CaLa2HfO6 (P21/c), (010) surface, 6.0 Å film / r²SCAN / surface energy: 1.1 J/m2